compound, space group, method, remark, mixing energy relative to Y2Pt2Sn and Y2Pt2Ga in the P4/mbm structure [meV atom⁻¹]
Y4Pt4GaSn, P4/m, PET-OMAD-S (machine-learned potential), doubtful: the cell and its end members may not have kept one structure, 2.145